| formula | symmetry | case | method | remark | result |
|---|---|---|---|---|---|
| ordered In0.75Al0.25P0.25Sb0.75 | Pmm2 | - | DFT (r2SCAN) | - | lattice constant a 4.452 Å; lattice constant b 4.452 Å; lattice constant c 12.59 Å |
| In3AlN3As | P3m1 | tin substitutional on arsenic (Sn_As), site fraction 1/4 | PET-OMAD-S (machine-learned potential) | - | substitution energy 1.69 eV |
| ordered Sn0.2Si0.8 | I-4m2 | cobalt substitutional on silicon (Co_Si) (site 3 of 5), 12.5% Co substitution | mBJ | - | calculated gap between filled and empty levels 0.000 eV |
| ScAu5 | P-62m | (10-10) slab, 8.6 Å thick film | hybrid DFT (HSE06) | doubtful: it includes the strain energy of another functional's geometry | surface energy 0.99 J/m² |
| MgHfNi4 | F-43m | neutral nickel vacancy (V_Ni), supercell size: 24 atoms | DFT-PBEsol | - | density of states within about 0.4 eV of the Fermi level 0.772 states/eV per atom |
| Sr2Ag3Zn4Sn | P-4m2 | neutral strontium vacancy (V_Sr), supercell size: 30 atoms | HISS | - | density of states within about 0.4 eV of the Fermi level 0.332 states/eV per atom |
| CdSn3Zn2O6 | Cm | - | HSE06+D3(BJ) | - | calculated widest gap near the Fermi level 2.440 eV; calculated gap between filled and empty levels 2.440 eV |
| CsSnSb | P63mc | - | hybrid DFT (HSE06) | - | calculated band gap 0.56 eV |